With DFT-LDA, we obtain for VSn2S2Se4 (space group Cm) ((001) plane strained biaxially by +0.75%) a density of states within about 0.2 eV of the Fermi level of 0.582 states/eV per atom, a spin polarisation near the Fermi level of 50.81 % and a largest spin moment on one atom of 0.862 μB.